Calculated properties

Compound & Symmetry & System & Method & Remark & Result \\
\hline
trinickel aluminide (Ni$_3$Al) & Pm$\bar{3}$m, cubic & N$_\text{i}$ migration, in 1 bar NH$_3$ + 1 bar H$_2$, dilute limit assumed, compound phases excluded & r2SCAN+rVV10 + harmonic transition-state theory on rescaled r2SCAN geometries and vibrations & not checked against measurements; run without spin, though r2SCAN would give the crystal moments & base-10 logarithm of the permeability in atoms per meter per second at 100 °C -11.6 \\
molybdenum monophosphide (MoP) & P$\bar{6}$m2, hexagonal & Cl$_\text{i}$ migration, Cl kicks out P and occupies its site en route, parallel to [001], the direction of fastest transport, in 1 bar HCl + 1 bar H$_2$, dilute-solution approximation, ignoring compound precipitation & r2SCAN + harmonic transition-state theory & not checked against measurements; the small cell strains the saddle, raising its energy; one saddle of the network is mostly a move of host atoms, with an assumed prefactor; reaching this path from the most stable site may cost more & base-10 logarithm of the permeability in atoms per meter per second at 100 °C -118.6; base-10 logarithm of the permeability in atoms per meter per second at 400 °C -58.0; base-10 logarithm of the permeability in atoms per meter per second at 800 °C -29.8 \\
vanadium disilicide (VSi$_2$) & P6$_2$22, hexagonal & S$_\text{i}$ migration, S takes an Si lattice site and ejects that atom along the path, in the (001) plane along its fastest direction, under 1 bar of S$_2$ gas, ideal dilute solution with no compound formed & r2SCAN+rVV10 + harmonic transition-state theory on rescaled r2SCAN geometries and vibrations & not checked against measurements; an unconverged hop may be higher; reaching this path from the most stable site may cost more & base-10 logarithm of the permeability in atoms per meter per second at 100 °C -54.7; base-10 logarithm of the permeability in atoms per meter per second at 400 °C -22.9; base-10 logarithm of the permeability in atoms per meter per second at 800 °C -8.1 \\